Computed values

compound  space group  theory  calculated Eg [eV]
La12CrMo11N36  P1  HSE06  2.83
Cd2InGaGe2N6  I-42d  DD-r2SCANH with spin-orbit coupling  1.95
BaHfP2  R-3m  HSE06  0.00
tin monophosphide  P-3m1  r2SCAN+rVV10  0.00